{"compound": "ZrNbTaAu2", "space_group": "Cmcm", "method": "r2SCAN+SOC", "remark": "doubtful: it includes the strain energy of another functional's geometry", "excess enthalpy over a mechanical mixture of I4/mmm Nb2TaAu2 and I4/mmm Zr2TaAu2 [meV atom⁻¹]": -6.733}